{"compound": "Cu2CdSnSe3Te", "space_group": "Aem2", "method": "HSE06", "calculated bandgap [eV]": 0.49}
{"compound": "Pb5Ge3O8", "space_group": "I4mm", "method": "HSE06", "calculated bandgap [eV]": 1.65}